| Crystal | Symmetry | System | Theory | Remark | Result |
|---|---|---|---|---|---|
| β-Si3N4(0001) (NH2: 6.0 nm⁻², NH: 6.0 nm⁻²) | - | band of the C-H stretch of CH2 bonded to C and N (mixed with the symmetric C-H stretch of CH3 bonded to N; the lower in wavenumber of 2 such; 2 modes per cell) at the reacting site before the step N-Hf(NH2)(NEtMe)2* + NH3 → N-Hf(NH2)2(NEtMe)* + HNEtMe (earlier: Hf(NEtMe)4 binds at N-H and loses NEtMe as HNEtMe, then NH3 replaces the grafted group's NEtMe with NH2, releasing HNEtMe), 1.5 nm² cell | rev-vdW-DF2 | not checked against measurements | I_IR per cell (E ⊥ surface) 21 km/mol |
| rutile germania | - | substitutional nitrogen on the oxygen site next to substitutional aluminum on the germanium site, charge +1, spin 1/2, about C1 symmetry, nucleus: N with 1 O at 1.42 Å, 1 Al at 1.89 Å and 1 Ge at 1.94 Å, part of the defect and with the most spin | HSE06 | this charge is never the stable one | a_iso(¹⁴N) 39.1 MHz; dipolar hyperfine coupling T of ¹⁴N (A∥ = A_iso + 2T) 42.4 MHz; e²Qq/h (¹⁴N) -6.53 MHz; EFG asymmetry (V_xx − V_yy)/V_zz 0.74; spin-up minus spin-down electron count in the atom's Voronoi cell 0.790 electrons; s contribution to the site's PAW-sphere spin magnetisation 0.024 electrons |
| zincite (zinc oxide) | - | substitutional tellurium on the oxygen site, net spin 0 μB at charge +4 and 1 μB at charge +3, in a metastable form at charge +3 | DD-r2SCAN | the same atoms are lower as another defect; a lower electronic state was found; one charge is never the lowest (negative U); an unsure charge correction; one vibration describes it poorly; such barriers missed their lab check, and real ones can be far lower | non-radiative electron-capture barrier by Marcus theory, starting from charge state +4 0.12 eV; classical hole trapping barrier from configuration-coordinate potential energy curves, defect charge +3 before capture 0.41 eV; Marcus barrier for hole capture in charge state +3 0.11 eV |
| prereactive complex in the gas-phase abstraction reaction of Zn(C2H5)2 with NH2 forming Zn(C2H4)(C2H5) and NH3 | - | doublet | ωB97M-V//ωB97X-D3(BJ) | not checked against measurements | enthalpy minus the summed enthalpies of the isolated reactants, all at 298 K -94.8 kJ mol⁻¹ |
| diamond cubic silicon | - | silicon self-interstitial next to an antimony substitutional, net spin 0 μB at charge +1 and 1 μB at charge 0, in a metastable form at charge +1 | HSE06 | it has rearranged away from the named sites; such barriers missed their lab check, and real ones can be far lower | classical hole trapping barrier from configuration-coordinate potential energy curves, defect charge 0 before capture 0.20 eV; Marcus barrier for hole capture in charge state 0 0.13 eV |
| 4H-silicon carbide | - | carbon self-interstitial next to a silicon-on-carbon antisite defect, 4H polytype, charge +1, spin 1/2, on the quasi-cubic site of C, about Cs symmetry, nucleus: Si with 3 C at 1.85 to 1.87 Å and 1 Si at 2.18 Å, 2.93 Å from the atom with the most spin, mean of 2 alike | DD-PBE0 on HSE06 geometries | this charge is never the stable one; the isotropic part lacks core polarization | isotropic ²⁹Si hyperfine parameter A_iso -56.1 MHz; anisotropic HF interaction constant b for ²⁹Si (defined by A∥ = a + 2b) -6.31 MHz |
| ZnTe (F-43m) with Cu replacing 3.12% of the Zn atoms (5.6×10²⁰ cm⁻³) | - | periodic array of neutral dopants, at the undoped r2SCAN+rVV10 lattice, no spin-orbit coupling | LAK on r2SCAN geometries | not checked against measurements | E_V − E_F 0.133 eV; energy difference between the conduction band edge and the Fermi level (E_c − E_F) 2.153 eV |
| 3C-SiC:S (F-43m, [S] = 3.0×10²¹ cm⁻³, 6.25% of Si sites) | - | periodic array of neutral dopants, at the undoped r2SCAN lattice, site symmetry 3m, no spin-orbit coupling | LAK on r2SCAN geometries | not checked against measurements; another form is close in energy, and other methods may prefer it | shift of the lowest VBM sublevel (doped − undoped) -0.137 eV; SW of the lowest VBM sublevel 62 %; energy shift upon doping of the second-lowest component of the split valence band maximum 0.107 eV; weight of the second-lowest split VBM level in the spectral function 21 %; ΔE on doping of the third-lowest level into which the VB edge splits 0.967 eV; percentage spectral weight of the third-lowest split VBM level 7 % |
| IrSi | Pnma | Hf on Si's site | optB86b-vdW on r2SCAN geometries | not checked against measurements | Hf impurity formation energy, referenced to bulk Hf and bulk Si 0.52 eV |
| Hf(NH)Cl2* dissociation to HfNCl2* + H* on the HfN(100) surface exposing both Hf and N | - | - | RPBE//rev-vdW-DF2 | this method puts whole depositions too far uphill | energy of reaction with all species adsorbed separately -0.09 eV |
| SiHCl3 adsorbate on the Si termination of NbSi2(10-12) with an existing CH3O adlayer (3.9 CH3O nm⁻²) | - | 1.53 nm² cell | optB88-vdW//rev-vdW-DF2 | the same calculation in rev-vdW-DF2 missed its lab check on clean surfaces; it may split as it lands | adsorbate binding energy (negative = attractive) -0.68 eV |
| cobalt | Fm-3m | silicon impurity atom on the (111) facet, unreconstructed, with the B step (close-packed, with a triangular microfacet), on the vicinal (332) surface with terraces 11.3 Å wide, one Si per 7.3 Å of step, with Si as an adatom on the terrace, in an fcc hollow | PBEsol | - | magnetic moment on the Si atom 0.1 μ_B |
| uncharged aqueous species [Ga(NO3)3(H2O)3] | - | octahedral, singlet, ligand bound by 3 O; ligand, in any protonation state: nitrate | ωB97M-V/SMD//B3LYP-D4 with no outer waters | - | IAO net charge q(Ga) 1.32 e; average charge of one NO3 ligand from intrinsic atomic orbital analysis -0.64 e; average H2O ligand charge (IAO) 0.20 e; partial charge on the most positive H atom from intrinsic atomic orbital analysis 0.452 e |
| gold | Fm-3m | Be impurity | RPBE on r2SCAN geometries | the same calculation in r2SCAN missed its lab check on differences between solutes | equilibrium activation energy for diffusion by the vacancy mechanism, relative to its most stable site 0.31 eV |
| amorphous indium-gallium oxide (1:5 In:Ga) | - | O atom (bonded to 3 Ga; 2.88 Å from the defect) at an O vacancy with two H 4.0 and 5.8 Å away (charge +2; as one H on metal and a hydroxyl; the missing O was bonded to 3 Ga; the metals nearest to the vacant site are Ga at 2.1 Å, Ga at 2.2 Å, Ga at 2.6 Å, Ga at 2.8 Å and Ga at 3.0 Å) | r²SCAN | not checked against measurements; a learned potential made the glass; includes a lasting rearrangement of the glass; without the cell's charged background, about 0.2 eV higher per unit of positive charge; with the core hole its sign may differ | initial-state O 1s core-level binding energy shift relative to the O average in the defect-free film 0.03 eV; defect-induced initial-state shift in the O 1s binding energy of the same atom -0.53 eV |
| tungsten mononitride | Pm-3m | substitutional sodium on the tungsten site, rich limits set by the pure elements or spontaneous vacancies, ignoring other compounds | optB86b-vdW on r2SCAN geometries | not checked against measurements | solution energy of Na under W-rich conditions, relative to bulk Na 3.58 eV; solution energy of Na under N-rich conditions, relative to bulk Na 2.50 eV |